Relaxed structures from a DFT study of AlHI adsorbed on Al-terminated D023-ZrAl3(110)

They can include metastable forms and reference structures, such as a clean host or a free molecule. Learned potentials proposed many of the starting structures, and made any amorphous part.

A slab (Al67HIZr18), relaxed in rev-vdW-DF2 with the first 48 atoms held:
87
Lattice="12.1265 0 0 -0.2084 12.1247 0 0 0 25" pbc="T T F"
Al 6.063 0 6
Al 0.993 1.01 6
Al 8.05 2.021 6
Al 2.979 3.031 6
Al 10.036 4.042 6
Al 4.966 5.052 6
Al -0.104 6.062 6
Al 6.952 7.073 6
Al 1.882 8.083 6
Al 8.938 9.094 6
Al 3.869 10.104 6
Al 10.925 11.114 6
Al 3.529 0.505 7.417
Zr 10.662 1.439 7.417
Zr 5.437 2.602 7.417
Al 0.444 3.537 7.417
Al 7.502 4.546 7.417
Zr 2.508 5.481 7.417
Zr 9.41 6.644 7.417
Al 4.416 7.579 7.417
Al 11.474 8.588 7.417
Zr 6.481 9.523 7.417
Zr 1.256 10.685 7.417
Al 8.389 11.62 7.417
Al 6.063 0 8.834
Al 0.993 1.01 8.834
Al 8.05 2.021 8.834
Al 2.979 3.031 8.834
Al 10.036 4.042 8.834
Al 4.966 5.052 8.834
Al -0.104 6.062 8.834
Al 6.952 7.073 8.834
Al 1.882 8.083 8.834
Al 8.938 9.094 8.834
Al 3.869 10.104 8.834
Al 10.925 11.114 8.834
Zr 3.451 0.581 10.25
Al 10.584 1.516 10.25
Al 5.515 2.525 10.25
Zr 0.522 3.46 10.25
Zr 7.423 4.623 10.25
Al 2.43 5.558 10.25
Al 9.488 6.567 10.25
Zr 4.495 7.502 10.25
Zr 11.396 8.665 10.25
Al 6.403 9.599 10.25
Al 1.334 10.608 10.25
Zr 8.467 11.543 10.25
Al 6.058 0.003 11.588
Al 8.051 2.018 11.585
Al 10.029 4.04 11.615
Al -0.104 6.057 11.577
Al 1.885 8.085 11.587
Al 3.865 10.102 11.586
Al 1.017 1.035 11.743
Al 2.969 3.02 11.721
Al 4.981 5.064 11.726
Al 6.942 7.056 11.722
Al 8.95 9.104 11.714
Al 10.918 11.095 11.708
Zr 10.637 1.44 13.02
Zr 6.466 9.526 13.049
Zr 5.442 2.594 13.065
Zr 2.505 5.493 13.051
Zr 9.426 6.642 13.055
Zr 1.248 10.694 13.072
Al 0.469 3.517 13.315
Al 3.47 0.572 13.404
Al 4.483 7.515 13.421
Al 11.416 8.649 13.396
Al 8.45 11.533 13.366
Al 7.465 4.591 13.453
Al 8.027 1.984 14.232
Al -0.078 6.11 14.225
Al 1.893 8.098 14.241
Al 3.866 10.107 14.244
Al 5.855 12.116 14.244
Al 10.072 4.146 14.386
Al 6.949 7.062 14.547
Al 8.945 9.099 14.539
Al 10.934 11.088 14.547
Al 0.998 1.024 14.599
Al 2.932 3.021 14.558
Al 4.975 5.059 14.552
Al 10.573 1.904 15.717
H 10.431 3.638 16.062
I 10.053 0.797 17.934

A slab (Al67HIZr18), relaxed in rev-vdW-DF2 with the first 48 atoms held:
87
Lattice="12.1265 0 0 -0.2084 12.1247 0 0 0 25" pbc="T T F"
Al 6.063 0 6
Al 0.993 1.01 6
Al 8.05 2.021 6
Al 2.979 3.031 6
Al 10.036 4.042 6
Al 4.966 5.052 6
Al -0.104 6.062 6
Al 6.952 7.073 6
Al 1.882 8.083 6
Al 8.938 9.094 6
Al 3.869 10.104 6
Al 10.925 11.114 6
Al 3.529 0.505 7.417
Zr 10.662 1.439 7.417
Zr 5.437 2.602 7.417
Al 0.444 3.537 7.417
Al 7.502 4.546 7.417
Zr 2.508 5.481 7.417
Zr 9.41 6.644 7.417
Al 4.416 7.579 7.417
Al 11.474 8.588 7.417
Zr 6.481 9.523 7.417
Zr 1.256 10.685 7.417
Al 8.389 11.62 7.417
Al 6.063 0 8.834
Al 0.993 1.01 8.834
Al 8.05 2.021 8.834
Al 2.979 3.031 8.834
Al 10.036 4.042 8.834
Al 4.966 5.052 8.834
Al -0.104 6.062 8.834
Al 6.952 7.073 8.834
Al 1.882 8.083 8.834
Al 8.938 9.094 8.834
Al 3.869 10.104 8.834
Al 10.925 11.114 8.834
Zr 3.451 0.581 10.25
Al 10.584 1.516 10.25
Al 5.515 2.525 10.25
Zr 0.522 3.46 10.25
Zr 7.423 4.623 10.25
Al 2.43 5.558 10.25
Al 9.488 6.567 10.25
Zr 4.495 7.502 10.25
Zr 11.396 8.665 10.25
Al 6.403 9.599 10.25
Al 1.334 10.608 10.25
Zr 8.467 11.543 10.25
Al 6.065 0.004 11.587
Al 8.048 2.018 11.587
Al 10.041 4.042 11.577
Al -0.103 6.07 11.614
Al 1.885 8.082 11.585
Al 3.866 10.109 11.588
Al 1.004 1.02 11.721
Al 2.955 3.007 11.743
Al 4.985 5.059 11.707
Al 6.942 7.061 11.714
Al 8.955 9.104 11.723
Al 10.913 11.099 11.726
Zr 2.507 5.506 13.019
Zr 6.477 9.537 13.049
Zr 10.65 1.442 13.051
Zr 5.427 2.611 13.072
Zr 9.411 6.628 13.056
Zr 1.264 10.68 13.065
Al 0.464 3.511 13.315
Al 3.46 0.562 13.405
Al 7.439 4.604 13.398
Al 4.504 7.52 13.367
Al 8.454 11.555 13.421
Al 11.429 8.623 13.452
Al 6.06 0.003 14.244
Al 8.034 2.01 14.241
Al 9.989 4.014 14.226
Al 1.919 8.106 14.232
Al 3.877 10.104 14.245
Al 11.918 6.023 14.385
Al 4.99 5.044 14.547
Al 6.947 7.066 14.539
Al 8.95 9.097 14.547
Al 1.002 1.058 14.558
Al 2.966 3.027 14.6
Al 10.918 11.105 14.552
Al 2.043 5.563 15.717
H 0.31 5.676 16.065
I 3.166 6.093 17.926

A slab (Al67HIZr18), relaxed in rev-vdW-DF2 with the first 48 atoms held:
87
Lattice="12.1265 0 0 -0.2084 12.1247 0 0 0 25" pbc="T T F"
Al 6.063 0 6
Al 0.993 1.01 6
Al 8.05 2.021 6
Al 2.979 3.031 6
Al 10.036 4.042 6
Al 4.966 5.052 6
Al -0.104 6.062 6
Al 6.952 7.073 6
Al 1.882 8.083 6
Al 8.938 9.094 6
Al 3.869 10.104 6
Al 10.925 11.114 6
Al 3.529 0.505 7.417
Zr 10.662 1.439 7.417
Zr 5.437 2.602 7.417
Al 0.444 3.537 7.417
Al 7.502 4.546 7.417
Zr 2.508 5.481 7.417
Zr 9.41 6.644 7.417
Al 4.416 7.579 7.417
Al 11.474 8.588 7.417
Zr 6.481 9.523 7.417
Zr 1.256 10.685 7.417
Al 8.389 11.62 7.417
Al 6.063 0 8.834
Al 0.993 1.01 8.834
Al 8.05 2.021 8.834
Al 2.979 3.031 8.834
Al 10.036 4.042 8.834
Al 4.966 5.052 8.834
Al -0.104 6.062 8.834
Al 6.952 7.073 8.834
Al 1.882 8.083 8.834
Al 8.938 9.094 8.834
Al 3.869 10.104 8.834
Al 10.925 11.114 8.834
Zr 3.451 0.581 10.25
Al 10.584 1.516 10.25
Al 5.515 2.525 10.25
Zr 0.522 3.46 10.25
Zr 7.423 4.623 10.25
Al 2.43 5.558 10.25
Al 9.488 6.567 10.25
Zr 4.495 7.502 10.25
Zr 11.396 8.665 10.25
Al 6.403 9.599 10.25
Al 1.334 10.608 10.25
Zr 8.467 11.543 10.25
Al 8.048 2.02 11.586
Al 10.037 4.049 11.588
Al -0.097 6.069 11.601
Al 1.868 8.08 11.567
Al 3.873 10.093 11.586
Al 5.859 12.123 11.59
Al 0.992 1.011 11.685
Al 2.974 3.023 11.701
Al 4.991 5.074 11.742
Al 6.948 7.061 11.718
Al 8.954 9.107 11.726
Al 10.906 11.097 11.721
Zr 10.644 1.45 13.043
Zr 2.501 5.5 13.048
Zr 1.267 10.675 13.05
Zr 5.439 2.601 13.064
Zr 9.426 6.637 13.064
Zr 6.48 9.534 13.051
Al 3.455 0.578 13.432
Al 0.53 3.453 13.353
Al 7.468 4.599 13.375
Al 4.497 7.528 13.353
Al 11.424 8.639 13.428
Al 8.451 11.56 13.411
Al 6.061 0.007 14.244
Al 8.042 2.02 14.244
Al 10.048 4.035 14.246
Al 1.897 8.136 14.21
Al 3.883 10.12 14.24
Al 12.017 6.034 14.259
Al 0.961 0.995 14.475
Al 6.94 7.055 14.544
Al 8.952 9.106 14.55
Al 10.908 11.105 14.544
Al 3.022 3.03 14.614
Al 5.037 5.029 14.567
Al 2.594 5.752 15.816
H 2.729 6.785 17.034
I 2.317 3.365 17.275

A slab (Al67HIZr18), relaxed in rev-vdW-DF2 with the first 48 atoms held:
87
Lattice="12.1265 0 0 -0.2084 12.1247 0 0 0 25" pbc="T T F"
Al 6.063 0 6
Al 0.993 1.01 6
Al 8.05 2.021 6
Al 2.979 3.031 6
Al 10.036 4.042 6
Al 4.966 5.052 6
Al -0.104 6.062 6
Al 6.952 7.073 6
Al 1.882 8.083 6
Al 8.938 9.094 6
Al 3.869 10.104 6
Al 10.925 11.114 6
Al 3.529 0.505 7.417
Zr 10.662 1.439 7.417
Zr 5.437 2.602 7.417
Al 0.444 3.537 7.417
Al 7.502 4.546 7.417
Zr 2.508 5.481 7.417
Zr 9.41 6.644 7.417
Al 4.416 7.579 7.417
Al 11.474 8.588 7.417
Zr 6.481 9.523 7.417
Zr 1.256 10.685 7.417
Al 8.389 11.62 7.417
Al 6.063 0 8.834
Al 0.993 1.01 8.834
Al 8.05 2.021 8.834
Al 2.979 3.031 8.834
Al 10.036 4.042 8.834
Al 4.966 5.052 8.834
Al -0.104 6.062 8.834
Al 6.952 7.073 8.834
Al 1.882 8.083 8.834
Al 8.938 9.094 8.834
Al 3.869 10.104 8.834
Al 10.925 11.114 8.834
Zr 3.451 0.581 10.25
Al 10.584 1.516 10.25
Al 5.515 2.525 10.25
Zr 0.522 3.46 10.25
Zr 7.423 4.623 10.25
Al 2.43 5.558 10.25
Al 9.488 6.567 10.25
Zr 4.495 7.502 10.25
Zr 11.396 8.665 10.25
Al 6.403 9.599 10.25
Al 1.334 10.608 10.25
Zr 8.467 11.543 10.25
Al 6.059 0.004 11.588
Al 8.052 2.024 11.591
Al 10.024 4.043 11.571
Al -0.102 6.053 11.589
Al 1.886 8.084 11.589
Al 3.866 10.102 11.588
Al 1.016 1.026 11.736
Al 2.974 3.021 11.717
Al 4.981 5.065 11.726
Al 6.935 7.056 11.721
Al 8.94 9.093 11.697
Al 10.918 11.102 11.713
Zr 10.648 1.462 13.034
Zr 2.507 5.496 13.049
Zr 6.466 9.531 13.048
Zr 5.45 2.592 13.059
Zr 9.419 6.628 13.05
Zr 1.253 10.683 13.077
Al 0.523 3.487 13.348
Al 3.483 0.561 13.393
Al 7.453 4.597 13.434
Al 4.481 7.518 13.411
Al 11.419 8.62 13.404
Al 8.477 11.526 13.367
Al 8.025 2.002 14.242
Al 10.061 4.068 14.226
Al -0.092 6.056 14.247
Al 1.887 8.081 14.25
Al 3.86 10.104 14.244
Al 5.859 12.119 14.244
Al 2.961 3.017 14.54
Al 4.976 5.062 14.549
Al 6.937 7.06 14.546
Al 8.924 9.066 14.499
Al 1.03 1.005 14.551
Al 10.967 11.034 14.673
Al 10.506 1.243 15.746
H 10.508 11.639 16.259
I 10.241 2.484 17.93

A slab (Al67HIZr18), relaxed in rev-vdW-DF2 with the first 48 atoms held:
87
Lattice="12.1265 0 0 -0.2084 12.1247 0 0 0 25" pbc="T T F"
Al 6.063 0 6
Al 0.993 1.01 6
Al 8.05 2.021 6
Al 2.979 3.031 6
Al 10.036 4.042 6
Al 4.966 5.052 6
Al -0.104 6.062 6
Al 6.952 7.073 6
Al 1.882 8.083 6
Al 8.938 9.094 6
Al 3.869 10.104 6
Al 10.925 11.114 6
Al 3.529 0.505 7.417
Zr 10.662 1.439 7.417
Zr 5.437 2.602 7.417
Al 0.444 3.537 7.417
Al 7.502 4.546 7.417
Zr 2.508 5.481 7.417
Zr 9.41 6.644 7.417
Al 4.416 7.579 7.417
Al 11.474 8.588 7.417
Zr 6.481 9.523 7.417
Zr 1.256 10.685 7.417
Al 8.389 11.62 7.417
Al 6.063 0 8.834
Al 0.993 1.01 8.834
Al 8.05 2.021 8.834
Al 2.979 3.031 8.834
Al 10.036 4.042 8.834
Al 4.966 5.052 8.834
Al -0.104 6.062 8.834
Al 6.952 7.073 8.834
Al 1.882 8.083 8.834
Al 8.938 9.094 8.834
Al 3.869 10.104 8.834
Al 10.925 11.114 8.834
Zr 3.451 0.581 10.25
Al 10.584 1.516 10.25
Al 5.515 2.525 10.25
Zr 0.522 3.46 10.25
Zr 7.423 4.623 10.25
Al 2.43 5.558 10.25
Al 9.488 6.567 10.25
Zr 4.495 7.502 10.25
Zr 11.396 8.665 10.25
Al 6.403 9.599 10.25
Al 1.334 10.608 10.25
Zr 8.467 11.543 10.25
Al 6.066 0.002 11.591
Al 8.051 2.009 11.572
Al 10.027 4.043 11.589
Al -0.103 6.067 11.589
Al 1.88 8.081 11.588
Al 3.873 10.1 11.587
Al 0.992 1.012 11.697
Al 2.967 3.024 11.713
Al 4.981 5.076 11.736
Al 6.942 7.067 11.717
Al 8.951 9.109 11.726
Al 10.908 11.096 11.721
Zr 5.46 2.588 13.034
Zr 9.425 6.643 13.049
Zr 1.264 10.67 13.048
Zr 10.646 1.449 13.05
Zr 2.506 5.478 13.077
Zr 6.471 9.535 13.059
Al 7.45 4.624 13.348
Al 3.433 0.591 13.367
Al 0.476 3.483 13.404
Al 4.473 7.534 13.393
Al 11.412 8.652 13.411
Al 8.441 11.573 13.434
Al 8.076 2.047 14.227
Al 10.029 4.054 14.247
Al 12.019 6.067 14.25
Al 1.882 8.075 14.244
Al 3.863 10.109 14.244
Al 5.836 12.1 14.242
Al 0.965 0.996 14.498
Al 6.939 7.055 14.54
Al 8.948 9.105 14.549
Al 10.913 11.099 14.546
Al 4.96 5.089 14.551
Al 2.899 3.072 14.673
Al 5.243 2.443 15.746
H 3.512 2.624 16.26
I 6.491 2.191 17.927
